Computed values

When an O atom (of a hydroxyl; neighbours Zn at 2.03 Å (which has 4 O), Zn at 2.12 Å (5 O), In at 2.14 Å (5 O); H at 0.995 Å; 1.0 Å from the defect) at interstitial H (charge +1; as a hydroxyl; nearest metals Zn at 2.4 Å, Zn at 2.4 Å, Zn at 2.4 Å, Zn at 2.6 Å and In at 2.7 Å) in a-InGaZnO (In:Ga:Zn = 1:1:4) is calculated with r2SCAN with a full core hole (remark: such values missed their lab check; a learned potential made the glass; includes a lasting rearrangement of the glass), the shift in the O K-edge absorption threshold with respect to the same atom without the defect is 1.52 eV and the O K-edge XAS spectral centroid relative to that of the same atom in the absence of the defect is 1.10 eV.

We ran HSE06 on C on Al's site next to Ga on Al's site in α-Al2O3 (R-3c) (charge 0, spin 1/2, about C1 symmetry, nucleus: C with 3 O at 1.38 to 1.39 Å, part of the defect and with the most spin) (remark: this charge is never the stable one) and found that its isotropic ¹³C hyperfine coupling constant is 368 MHz, its axial component b of the carbon-13 hyperfine tensor (A∥ = a + 2b) is 79.7 MHz, its net unpaired spin inside the atomic Voronoi polyhedron is 0.668 electrons, its s contribution to the site's PAW-sphere spin magnetisation is 0.061 electrons and its l = 1 component of the spin population in the atom's PAW sphere is 0.395 electrons.